| crystal | space group | system | functional | remark | result |
|---|---|---|---|---|---|
| ordered Cd0.25Zn0.75S0.25Se0.75 | Cm | - | GLLB-SC | - | orientationally averaged effective hole mass (harmonic average) 0.332 mₑ |
| CaGeS2 | Pm | - | SCAN+rVV10 | - | orientationally averaged effective hole mass (harmonic average) 0.284 mₑ |
| TeSeO6 | R-3 | m/n superlattice, m = 1, n = 1 | r2SCAN | - | orientationally averaged effective hole mass (harmonic average) 2.253 mₑ; highest Γ-point phonon frequency of the simulation cell 805.2 cm-1 |
| LiRhS2 | R-3m | - | r2SCAN | - | orientationally averaged effective hole mass (harmonic average) 1.574 mₑ |
| lead orthosilicate | I4/mmm | - | LDA (VWN) | - | orientationally averaged effective hole mass (harmonic average) 0.834 mₑ |
| Al4P2BiSb | P-4m2 | - | HISS | doubtful | orientationally averaged effective hole mass (harmonic average) 0.239 mₑ |
| La2ScInO6 | R-3 | - | PBEsol | - | orientationally averaged effective hole mass (harmonic average) 1.282 mₑ |
| KB3S5 | P1 | - | r2SCAN | doubtful | orientationally averaged effective hole mass (harmonic average) 4.685 mₑ |
| ordered Sc0.5In0.5N | P-4m2 | - | rSCAN | - | orientationally averaged effective hole mass (harmonic average) 1.120 mₑ |
| ordered Sn0.5Ge0.5Se0.5Te0.5 | Pmn2_1 | - | rVV10 | - | orientationally averaged effective hole mass (harmonic average) 0.252 mₑ; arithmetic mean of the Voigt and Reuss shear moduli 12.42 GPa; VRH-averaged elastic modulus E 32.20 GPa; ν_H 0.296 |
| K2AsBr5 | C2 | - | LDA | doubtful | orientationally averaged effective hole mass (harmonic average) 1.809 mₑ |
| bismuth niobate | C2/c | - | vdW-DF-cx | - | orientationally averaged effective hole mass (harmonic average) 0.715 mₑ |
| Mg4Zn3O7 | I4/mmm | - | SCAN+rVV10 | - | orientationally averaged effective hole mass (harmonic average) 0.826 mₑ |
| RbNaMg2P2 | P4mm | - | PBEsol | - | orientationally averaged effective hole mass (harmonic average) 0.700 mₑ; arithmetic mean of the Voigt and Reuss shear moduli 15.95 GPa; VRH-averaged elastic modulus E 39.46 GPa; single-crystal elastic constant C11 78.15 GPa; single-crystal elastic constant C12 6.82 GPa |
| Ag2ZnTiTe4 | I-4 | - | N12 | - | orientationally averaged effective hole mass (harmonic average) 0.482 mₑ |
| Sr3NF3 | Pm-3m | - | optPBE-vdW | - | orientationally averaged effective hole mass (harmonic average) 0.560 mₑ; arithmetic mean of the Voigt and Reuss shear moduli 39.80 GPa; VRH-averaged elastic modulus E 97.86 GPa; single-crystal elastic constant C11 132.9 GPa; single-crystal elastic constant C12 23.93 GPa |
| Sr2Ca2P2S | I4/mmm | - | r2SCAN-L | - | orientationally averaged effective hole mass (harmonic average) 0.565 mₑ |
| RaPbSO6 | P312 | - | PBEsol | doubtful | orientationally averaged effective hole mass (harmonic average) 4.832 mₑ |
| ordered Rb2Sn1.5Ge0.5SbBi | Cm | - | r2SCAN | doubtful: the gap is so narrow that the bands may be inverted | orientationally averaged effective hole mass (harmonic average) 0.246 mₑ |
| CsAuZnSe2 | Cmme | - | HLE17 | - | orientationally averaged effective hole mass (harmonic average) 0.921 mₑ |
| In2SnTe4S | P1 | - | HSE06 | - | orientationally averaged effective hole mass (harmonic average) 0.326 mₑ |
| BiSb3Te4S2 | Pm | - | r2SCAN+D3(BJ) | - | orientationally averaged effective hole mass (harmonic average) 0.141 mₑ; highest Γ-point phonon frequency of the simulation cell 209.6 cm-1; energy of mixing ΔE_mix (reference states: Bi2Te2S and Sb2Te2S, both in space group R-3m) 1.886 meV/atom |
| Pb2SnCdSe4 | Pm | - | r2SCAN | - | orientationally averaged effective hole mass (harmonic average) 0.454 mₑ |
| ordered Ga0.6Al0.4As0.8Sb0.2 | R3m | - | TM | doubtful: the cell isn't fully relaxed | orientationally averaged effective hole mass (harmonic average) 0.169 mₑ |